Simulation summary

Task: estimate the r2SCAN result for LaScCu2O4 (P-3m1).
Answer: formation enthalpy -2.40 eV per atom

Task: estimate the r2SCAN result for Li4TiSnO6 (C2/m).
Answer: formation enthalpy -2.43 eV per atom

Task: estimate the LDA result for Pb2MgSe3 (P-3m1).
Answer: formation enthalpy -0.74 eV per atom

Task: estimate the r2SCAN result for In4N3P (Cm).
Answer: formation enthalpy -0.02 eV per atom

Q: What does r2SCAN+D3(BJ) give for ScPd5Sb (P4/mmm)?
A: The formation enthalpy is -0.73 eV per atom.

Q: What does RPA@r2SCAN give for Li2GeF6 (P-31m)?
A: The formation enthalpy is -2.90 eV per atom.

Q: What does r2SCAN give for InGa4AlNP5 (Cm)?
A: The formation enthalpy is -0.47 eV per atom.

Task: estimate the SevenNet-l3i5+D3(BJ) (machine-learned potential) result for Pb2HfTiO6 (Imm2).
Answer: formation enthalpy -2.40 eV per atom

Q: What does N12 give for CaPbTi2O6 (Pmm2)?
A: The formation enthalpy is -2.68 eV per atom.

Task: estimate the r2SCAN+D3(BJ) result for CaAg2InS4 (I-42m).
Answer: formation enthalpy -0.93 eV per atom

Task: estimate the SCAN+rVV10 result for SrMgLaIn (P4mm).
Answer: formation enthalpy -0.38 eV per atom

Task: estimate the SevenNet-l3i5 (machine-learned potential) result for SrB2HfO6 (R-3c).
Answer: formation enthalpy -3.00 eV per atom

Task: estimate the PBEsol result for FeGaSn (F-43m) (remark: not the ground state; doubtful).
Answer: formation enthalpy 0.07 eV per atom

Q: What does r2SCAN+SOC give for Li2ZnSiS2Te2 (C2)?
A: The formation enthalpy is -0.87 eV per atom.

Task: estimate the LDA result for ZrSn2 (Cmcm) (remark: doubtful: it includes the strain energy of another functional's geometry).
Answer: formation enthalpy -0.50 eV per atom

Task: estimate the HSE06 result for KNaCdSn (F-43m) (remark: doubtful: it includes the strain energy of another functional's geometry).
Answer: formation enthalpy -0.14 eV per atom

Task: estimate the SCAN result for ScInGaN3 (P3m1) (remark: doubtful: it includes the strain energy of another functional's geometry).
Answer: formation enthalpy -0.71 eV per atom

Task: estimate the LDA result for LiBa2SbO (P4/mmm) (remark: doubtful: it includes the strain energy of another functional's geometry).
Answer: formation enthalpy -1.64 eV per atom

Q: What does PBEsol give for AuAgCu2 (I4/mmm)?
A: The formation enthalpy is 0.01 eV per atom.

Task: estimate the PBEsol+D3 result for PNO2F6 (Cmmm) (remark: doubtful: it relaxed to a cell whose proportions differ from the given one's by over 8%).
Answer: formation enthalpy -1.87 eV per atom

Q: What does r2SCAN give for Cs6B2AsP3 (P1)?
A: The formation enthalpy is -0.57 eV per atom.

Q: What does r2SCAN give for Cd2GeS4 (I-4)?
A: The formation enthalpy is -0.65 eV per atom.

Task: estimate the LDA result for HgSnS2 (P4/mmm) (remark: doubtful: it includes the strain energy of another functional's geometry).
Answer: formation enthalpy -0.33 eV per atom

Q: What does PBEsol give for Cu2ZnGeSe4 (I-4)?
A: The formation enthalpy is -0.34 eV per atom.